Computed values

| compound | symmetry | case | theory | remark | result | lab value |
|---|---|---|---|---|---|---|
| CO2 | Pbcn, #60 | 3 GPa | r2SCAN+D3(BJ)-ATM | doubtful | hole eff. mass (directional harmonic avg.) 2.353 m0 | - |
| SiSb4Se7 | P-3m1 | - | BEEF-vdW | - | incompressibility 18 GPa | - |
| TlInCuCl2Br2 | Cmcm | - | PBEsol | - | lattice parameter a 6.638 Å; b 15.97 Å; c 6.664 Å; density ρ 5.766 g/cc; ⟨dNN⟩ 2.652 Å | - |
| Sc6MnAs2 | P-62m | - | PET-OMat-S (machine-learned potential) | - | GH 41.62 GPa; polycrystalline Young's modulus (Hill) 104.5 GPa; C11 123.2 GPa; C12 50.35 GPa; C13 49.39 GPa; C33 98.78 GPa | - |
| Sr3Al | P4/mmm | - | r2SCAN | - | lattice parameter a 4.063 Å; c 10.45 Å; density ρ 2.791 g/cc; ⟨dNN⟩ 3.593 Å | - |
| Cr6InP | Pm-3, #200 | - | MS1 | - | E_form 0.27 eV per atom | - |
| MnFeCo16 | C2/m | - | HSE06 | - | total magnetic moment per atom 2.05 μ_B/atom | - |
| Ni | R-3m, #166 | - | PBEsol | - | incompressibility 229 GPa | Ni (Fm-3m): bulk modulus 183 GPa (polycrystal, 293 K) |
| Mo2Ge3 | C2/m, #12 | lattice parameters set to Ta2Ge3 values | PBEsol | - | average DOS within approximately ±0.2 eV of the Fermi level 0.693 states/eV per atom | - |
| Ru2NiAl3 | P4/mmm, #123 | - | PET-OMat-S (machine-learned potential) | - | cell volume per atom 13.1 A^3/atom | - |
| NiAgSn6 | P-3 | - | MVS | - | average DOS within approximately ±0.4 eV of the Fermi level 0.386 states/eV per atom | - |
| Ti4Rh4Bi3As | P-43m | - | r2SCAN | doubtful: two programs disagree under PBEsol | refractive index at a wavelength of 193 nm 1.079 | - |
| LaTlInBiSe4 | P2/m, #10 | - | LDA | doubtful: it includes the strain energy of another functional's geometry | E_form -0.80 eV per atom | - |
| TiNiGe4 | F222 | - | HSE06 | - | average DOS within approximately ±0.2 eV of the Fermi level 0.380 states/eV per atom | - |
| Nb2Co3Zn2 | R-3m, #166 | FM spin arrangement | PBEsol | - | lattice parameter a 4.179 Å; c 18.97 Å; density ρ 8.563 g/cc; ⟨dNN⟩ 2.434 Å | - |
| Rh2Co3PtAl2 | Pmmm, #47 | - | PBEsol | - | total magnetic moment per atom 0.64 μ_B/atom | - |
| Mn2NiO8 | P-3 | spins up-up-down | PBEsol+SOC | - | total magnetic moment per atom 0.06 μ_B/atom | - |
| CuAuSn | I4/mmm, #139 | (001) biaxial strain, ε = +3% | HSE06 | - | calculated VBM–CBM gap 0.00 eV | - |
| Rb2MoBr6 | Fm-3m | - | HSE06 | - | E_form -1.29 eV per atom | - |
| La2GaTe | Cmcm, #63 | - | LDA | - | average DOS within approximately ±0.2 eV of the Fermi level 0.807 states/eV per atom | - |
| HfWB2 | Amm2, #38 | - | r2SCAN | - | calculated VBM–CBM gap 0.00 eV | - |
| MnNi5P | P4/mmm, #123 | - | MACE-MPA-0 (machine-learned potential) | - | lowest ω_opt(Γ) (< 0 if imaginary) 134.2 cm^-1 | - |
| NaCuIn2Se2Te2 | C2, #5 | - | LDA | - | cell volume per atom 29.1 A^3/atom | - |
| NaSeO2F | P21/m, #11 | - | PBEsol | - | E_form -1.52 eV per atom | - |